Crystal & Symmetry & Method & Remark & Formation energy [eV/atom] \\
\hline
tetragonal Sc$_{3}$O$_{4}$Br & P4/mmm & r²SCAN & - & -3.4 \\
tetragonal Ti$_{3}$Au & P4/mmm & rMS-RPBEl & - & -0.3 \\
ZnBe4S2Se3 & Imm2 & rVV10 & - & -0.9 \\
tetragonal CaSc$_{2}$Rh$_{3}$ & P4/mmm & optB88-vdW & doubtful: it includes the strain energy of another functional's geometry & -0.9 \\